Computed values

Mg2STe (P-6m2)
functional: DFT (PBE)
formation energy: -1.02 eV atom⁻¹

Fe2Ni (Fd-3m)
functional: r2SCAN meta-GGA
remark: doubtful: it includes the strain energy of another functional's geometry
formation energy: 0.24 eV atom⁻¹

HgZn4S5 (#160)
functional: DFT (PBE)
formation energy: -0.71 eV atom⁻¹

IrAuAg2 (#25)
functional: DFT (PBE)
formation energy: 0.28 eV atom⁻¹

Li2AgCl3 (C2/m)
functional: SevenNet-0+D3(BJ) (machine-learned potential)
formation energy: -1.50 eV atom⁻¹

Hg4SeTe2S (Aem2)
functional: PET-OMAD-S+D3(BJ) (machine-learned potential)
formation energy: -0.10 eV atom⁻¹

Zn2NCl (#156)
functional: AM05
formation energy: -0.41 eV atom⁻¹

AgCuMn2As2 (#6)
functional: DFT-LDA
remark: doubtful: it includes the strain energy of another functional's geometry
formation energy: 0.06 eV atom⁻¹

SnCSi2Te8 (#156)
functional: rev-vdW-DF2
formation energy: 0.74 eV atom⁻¹

W3Hf2Si10 (C2/m)
functional: r2SCAN meta-GGA
formation energy: -0.26 eV atom⁻¹

Zr2SeS (#44)
functional: DFT (PBEsol)
formation energy: -1.61 eV atom⁻¹

W3Mo (#10)
functional: RPBE
remark: doubtful: it includes the strain energy of another functional's geometry
formation energy: 0.00 eV atom⁻¹

Bi2PbTiO6 (#25)
functional: MACE-MPA-0 (machine-learned potential)
formation energy: -1.80 eV atom⁻¹

Li2TlSe2 (#139)
functional: DFT (PBEsol)
formation energy: -0.71 eV atom⁻¹

Pb2LaTaO6 (#148)
functional: MACE-MPA-0+D3(BJ) (machine-learned potential)
formation energy: -2.53 eV atom⁻¹

Pt3Cd3Sn2 (#25)
functional: DFT (PBE)
formation energy: -0.15 eV atom⁻¹

InAl2BAs4 (#160)
functional: PET-MAD-S 1.6 (machine-learned potential)
formation energy: -0.22 eV atom⁻¹

V6AlSiC4 (P-6m2)
functional: PET-OMat-S (machine-learned potential)
formation energy: -0.55 eV atom⁻¹

Sc4AlN5 (#12)
functional: PET-MAD-S 1.6 (machine-learned potential)
formation energy: -2.02 eV atom⁻¹

fluorite TiO2 (Fm-3m)
functional: DFT (PBEsol)
formation energy: -2.90 eV atom⁻¹
lab value: TiO2 (phase not stated): formation enthalpy -939.7 kJ/mol (298.15 K)

Pb6S5Se (#187)
functional: r2SCAN meta-GGA
remark: doubtful: it includes the strain energy of another functional's geometry
formation energy: -0.57 eV atom⁻¹

Mg2HfSnO6 (R3)
functional: SevenNet-0 (machine-learned potential)
formation energy: -2.66 eV atom⁻¹

NbRh (Pmma)
functional: rev-vdW-DF2
remark: doubtful: it includes the strain energy of another functional's geometry
formation energy: -0.41 eV atom⁻¹

TiCoSi (P-62m)
functional: r2SCAN meta-GGA
remark: doubtful: it includes the strain energy of another functional's geometry
formation energy: -0.74 eV atom⁻¹